Compound & System & Method & Remark & Log10 of the equilibrium fractional coverage by the intact molecule, ignoring reactions (400 °C) \\
\hline
amorphous SiO₂ film surface with an areal OH density of 4.1/nm² & MoO2Cl2 adsorbed on a full inhibitor layer of bis(dimethylamino)dimethylsilane (bound by SiMe2(NMe2)2 + H* → SiC4H12N* + C2H7N; 2.1 per nm²), at a gas pressure of 10 Pa, in a 1.45 nm² simulation cell & transition-state theory on HSE06-D3(BJ)//r²SCAN+rVV10 & not checked against measurements; one patch of a glass that a learned potential made; the slab has a lower form; with estimated vibrations & -7.5 \\